gaseous SbMePh, name: methyl(phenyl)antimony by ωB97M-V//ωB97X-D3(BJ) (remark: not checked against measurements) -> adiabatic ionization energy 7.07 eV
gaseous YCl(NHtBu), name: (tert-butylamido)chloroyttrium by ωB97M-V//ωB97X-D3(BJ) (remark: not checked against measurements) -> adiabatic ionization energy (the cation is rearranged) 5.48 eV